At the PBEsol on HSE06 geometries level, Zr on Hf's site next to a vacancy of O in monoclinic HfO2 [P21/c] (charge -1, spin 1/2, on the O site with 4 Hf at a mean 2.20 Å, about C1 symmetry, nucleus: Hf with 7 O at 2.05 to 2.26 Å, 3.41 Å from the atom with the most spin) shows a Voronoi spin population of the atom of 0.006 electrons.